{"formula": "gas-phase reaction HfI4 + SiH3OH → Hf(OSiH3)I3 + HI", "case": "second reactant: a molecular model of a lone silanol, in its smallest model; surface modeled: silica", "xc": "ωB97X-D3(BJ)", "298 K reaction entropy at 1 bar [J/(mol K)]": 7.4}